Computed values

| crystal | space group | case | theory | remark | result |
|---|---|---|---|---|---|
| rhombohedral indium gallium zinc oxide (ZnInGaO$_4$) | R3m, no. 160 | Au$_{In}$, ordered model, neutral, averaged over directions | r²SCAN + T-matrix and Boltzmann transport | this method missed its lab check; the real, disordered material conducts heat much less well | lattice thermal conductivity at 300 K (1e17 defects/cm³) 24.0 W/(m K); lattice thermal conductivity at 300 K (1e18 defects/cm³) 23.9 W/(m K); lattice thermal conductivity at 300 K (1e19 defects/cm³) 23.5 W/(m K); lattice thermal conductivity at 300 K (1e20 defects/cm³) 20.4 W/(m K); lattice thermal conductivity at 300 K (1e21 defects/cm³) 12.1 W/(m K) |
| monoclinic hafnium dioxide | P2$_1$/c, no. 14 | P$_{O}$, threefold O site, charge -1, P relaxed off the site, no free-carrier scattering, 1e20 defects/cm³, axes a < b < c | HSE06 (partly with r²SCAN force constants) + T-matrix and Boltzmann transport | the same calculation in r2SCAN missed its lab check on dopants that give free carriers; the defect's scattering is probably a little low; the host's anharmonic force constants fit less well than usual | lattice thermal conductivity at 300 K (along a) 10.3 W/(m K); lattice thermal conductivity at 300 K (along b) 10.8 W/(m K); lattice thermal conductivity at 300 K (perpendicular to a and b) 8.96 W/(m K) |
| monoclinic ZrO2 | P21/c | vacancy on O's site, threefold O site, neutral, 1e20 defects/cm³, averaged over directions | PBEsol (partly with r²SCAN force constants) + T-matrix and Boltzmann transport | the same calculation in r2SCAN missed its lab check; the change in the bonds probably reaches beyond the atoms calculated; the host's anharmonic force constants fit less well than usual; a lower structure may have been missed; this charge state may not be the stable one | lattice thermal conductivity at 300 K (free paths limited by boundaries to 20 nm) 4.78 W/(m K); lattice thermal conductivity at 300 K (free paths limited by boundaries to 100 nm) 6.84 W/(m K); lattice thermal conductivity at 300 K (free paths limited by boundaries to 1000 nm) 8.87 W/(m K) |
| 4H-silicon carbide | - | Al$_{C}$, 4H polytype, hexagonal (h) C site, charge +4, 1 unpaired electron, Al relaxed off the site, like an interstitial beside a vacancy, no free-carrier scattering, averaged over directions | r²SCAN + T-matrix and Boltzmann transport | this method missed its lab check on dopants that give free carriers; the defect's scattering is probably a little low; leaves out scattering by the defect's spin or reorientation; rough, as its electronic state depends on the k-points | lattice thermal conductivity at 300 K (1e17 defects/cm³) 425 W/(m K); lattice thermal conductivity at 300 K (1e18 defects/cm³) 398 W/(m K); lattice thermal conductivity at 300 K (1e19 defects/cm³) 283 W/(m K); lattice thermal conductivity at 300 K (1e20 defects/cm³) 127 W/(m K) |
| c-boron phosphide | - | Ta$_{i}$, charge +1, no free-carrier scattering, 1e20 defects/cm³ | r²SCAN + T-matrix and Boltzmann transport | this method missed its lab check on dopants that give free carriers | lattice thermal conductivity at 300 K (free paths limited by boundaries to 20 nm) 19.9 W/(m K); lattice thermal conductivity at 300 K (free paths limited by boundaries to 100 nm) 32.8 W/(m K); lattice thermal conductivity at 300 K (free paths limited by boundaries to 1000 nm) 43.3 W/(m K) |
| β-Si3N4 | P63/m | Hf on Si's site, charge -2, no free-carrier scattering, 1e20 defects/cm³ | r²SCAN + T-matrix and Boltzmann transport | this method missed its lab check on dopants that give free carriers; the defect's scattering is probably a little low; this method makes the pure crystal's conductivity far too high | lattice thermal conductivity at 300 K (perpendicular to c) 39.3 W/(m K); lattice thermal conductivity at 300 K (along c) 65.1 W/(m K) |
| sphalerite zinc telluride | - | P$_{Te}$, charge -1, no free-carrier scattering, 1e20 defects/cm³ | PBEsol (partly with r²SCAN force constants) + T-matrix and Boltzmann transport | the same calculation in r2SCAN missed its lab check on dopants that give free carriers; the defect's scattering is probably a little low | lattice thermal conductivity at 300 K (free paths limited by boundaries to 20 nm) 2.53 W/(m K); lattice thermal conductivity at 300 K (free paths limited by boundaries to 100 nm) 5.22 W/(m K); lattice thermal conductivity at 300 K (free paths limited by boundaries to 1000 nm) 10.9 W/(m K) |
| zincblende indium(III) phosphide | - | Cu$_{i}$, charge +1, no free-carrier scattering | HSE06 (partly with r²SCAN force constants) + T-matrix and Boltzmann transport | the same calculation in r2SCAN missed its lab check on dopants that give free carriers; the defect's scattering is probably a little low; rough, as it relaxed to another structure than r2SCAN's; that move may be an artifact of one k-point | lattice thermal conductivity at 300 K (1e17 defects/cm³) 70.9 W/(m K); lattice thermal conductivity at 300 K (1e18 defects/cm³) 65.6 W/(m K); lattice thermal conductivity at 300 K (1e19 defects/cm³) 48.3 W/(m K); lattice thermal conductivity at 300 K (1e20 defects/cm³) 28.1 W/(m K); lattice thermal conductivity at 300 K (1e21 defects/cm³) 14.0 W/(m K) |